Calculated properties

compound & space group & case & functional & result \\
\hline
AgCd2GaS4 & Pmn21 & -4.5% biaxial strain in the (001) plane & DFT (r2SCAN) & effective mass of electrons 0.16 m_e \\
TaNbIr$_6$ & No. 187 & (0001) in-plane biaxial strain of +1.5% & vdW-DF-C09 & average DOS within approximately ±0.2 eV of the Fermi level 0.385 states/eV per atom \\
Sb$_4$S$_3$ & No. 166 & (0001) in-plane biaxial strain of +2% & r2SCAN+rVV10 & lattice strain perpendicular to the (0001) planes -3.298 % \\
Hf$_4$NbS$_8$Te$_2$ & No. 156 & under uniaxial strain of -1% in the [11$\bar{2}$0] direction & DFT (LDA) & calculated E$_g$ 0.00 eV \\